B3LYP-D4/C-PCM with no outer waters predicts that aqueous [MoO(OH)(H2O)4]²⁺ (distorted octahedral, doublet) has a bond length from Mo to oxo of 1.663 Å, a bond length from Mo to hydroxide of 1.886 Å, a shortest bond length from Mo to water of 2.085 Å and a longest bond length from Mo to water of 2.273 Å.